r²SCAN predicts that MoLuO4 [C2/c] has a bulk modulus K of 174 GPa. r2SCAN+rVV10 predicts that Ni3Ca2O8 [C2/m] has a bulk modulus K of 151 GPa. r2SCAN+rVV10 gives SnAl2CaAs4 [I-42m] a bulk modulus K of 59 GPa. r2SCAN+rVV10 predicts that famatinite-type Cu3AsSe4 has a bulk modulus K of 72 GPa. r²SCAN predicts that Pr3TlO6 [Ia-3] has a bulk modulus K of 121 GPa. r2SCAN+rVV10 predicts that Sn4NaS8 [C2/m] has a bulk modulus K of 29 GPa. r2SCAN+U predicts that V2AlBa2F11 [P3_2] has a bulk modulus K of 58 GPa. r²SCAN predicts that Sc2SiS [I4_1/amd] has a bulk modulus K of 89 GPa.